Task: estimate the v2-sregTM result for rhombohedral CoPtNiAl (R3m).
Answer: net spin moment 0.49 μB per atom

Task: estimate the hybrid DFT (HSE06) result for the (110) surface of Mn2FeGe (F-43m) (8.0 Å film).
Answer: net spin moment 2.48 μB per atom

Task: estimate the PBEsol+SOC result for the (110) surface of CrRh4 (I4/m) (4.2 Å film).
Answer: net spin moment 0.38 μB per atom

Task: estimate the DFT (r2SCAN) result for hexagonal CrIr3(0001) surface (P6_3/mmc) (6.4 Å film) (remark: doubtful).
Answer: net spin moment 0.39 μB per atom

Task: estimate the DFT (LDA) result for rhombohedral CoCu (R-3m).
Answer: net spin moment 0.81 μB per atom

Q: What does DFT-PBEsol give for rhombohedral RbCrSe2(11-20) surface (R3m) (3.8 Å film)?
A: The net spin moment is 0.75 μB per atom.

Q: What does vdW-DF-cx give for monoclinic Hf2VSe3Te3 (Cm)?
A: The net spin moment is 0.16 μB per atom.

Task: estimate the DFT (r2SCAN) result for trigonal Sn2NiF6(10-10) surface (P-3) (5.1 Å film).
Answer: net spin moment 0.22 μB per atom